We ran r2SCAN+U on LiCr2Mo3O12 (space group P21/c) and found that its volume is 14.5 Å³ per atom.

When PdCdTeO6 (space group P-31c) is calculated with r2SCAN+rVV10, the shear modulus is 57 GPa and the Young's modulus is 151 GPa.

When Bi3AcS6 (space group P21/m) is calculated with r2SCAN+rVV10, the density is 6.53 g/cm³, the energy above competing phases is -6 meV/atom and the cohesive energy is 3.98 eV/atom.

We ran r2SCAN on Al4Ba (space group I4/mmm) and found that its volume is 23.6 Å³ per atom.

We ran r2SCAN on ZrTi2C2 (space group R-3m) and found that its volume is 13.4 Å³ per atom.

We ran r2SCAN+rVV10 on In2VSe4 (space group P-3m1) and found that its energy of formation is -0.79 eV per atom.

We ran r2SCAN on BaSr2MgSi2O8 (space group P-3m1) and found that its shear modulus is 70 GPa and its Young's modulus is 173 GPa.

When Cu3AsSe2S2 (space group C2) is calculated with r2SCAN, the energy of formation is -0.23 eV per atom.